Computed values

1. hydrogenated amorphous carbon (a-C:H) with 36% H (modelled as C96H54), reaction C=C + H2O → C(OH)-CH of one molecule with one C=C bond, at one 1.34 Å bond picked as typical, with the attacked C bonded to 1 H and 2 C, and the double bond's other C to 1 H and 2 C at angles of 119° and 121° to the bond: transition-state theory on r²SCAN+rVV10 (remark: not checked against measurements; the glass is a bond-switching model; no tunnelling or back reaction) common logarithm of the preexponential factor A in s⁻¹ (T = 900 °C, zero-point contribution included) 13.1
2. amorphous TiO2 with 4.1 OH/nm², reaction O-H* + Hf(NMe2)4 → O-Hf(NMe2)3* + HNMe2 (Hf(NMe2)4 = tetrakis(dimethylamido)hafnium) at a full inhibitor layer of 3-hexyne (bound by hexyne + H* → C6H11*; 2.7 per nm²), less one molecule per cell,, surface cell area 1.46 nm², p = 10 Pa: transition-state theory on r²SCAN+rVV10 (remark: not checked against measurements; from a constrained structure, not a true saddle; one patch of a glass that a learned potential made; the separated products may be too high; the top may be a constrained point on the way into the layer; with estimated vibrations) log10 of the net turnover frequency in s⁻¹ at 150 °C, neglecting competing reactions 2.0, log10 of the net turnover frequency in s⁻¹ at 250 °C, neglecting competing reactions 1.0, log10 of the net turnover frequency in s⁻¹ at 350 °C, neglecting competing reactions 0.4